Computed values

HZO in Pc, Sr–N defect pair (Sr_{Hf}–N_{O}), polar orthorhombic, layer-by-layer Hf/Zr ordering on (001), defect charge 0, total spin 1/2, O site (nearest neighbors: 2 Hf + 1 Zr, avg. 2.11 Å), defect point group ≈ C1 by DD-PBE0 on HSE06 geometries -> net spin on all the Hf atoms 0.01 electrons, net spin on all the N atoms 0.74 electrons, net spin on all the O atoms 0.26 electrons, net spin on all the Sr atoms 0.00 electrons, net spin on all the Zr atoms 0.00 electrons
m-hafnium dioxide, Li–Ti defect pair (Liᵢ–Ti_{Hf}), 0 charge state, S = 1/2, symmetry close to C1 by r2SCAN on HSE06 geometries -> net spin on all the Hf atoms 0.03 electrons, net spin on all the Li atoms 0.04 electrons, net spin on all the O atoms 0.08 electrons, net spin on all the Ti atoms 0.86 electrons